First-principles data

We ran RPBE//rev-vdW-DF2 on the SiH₂OH adsorbate on Ru(10-15) (remark: the same calculation in rev-vdW-DF2 missed its lab check; a bond is so stretched that an adsorbate may be little more than its pieces; some starts fell apart, so it may be short-lived) and found that its reaction energy to form it from the gases H₂O, SiH₄ and H₂ is -2.42 eV.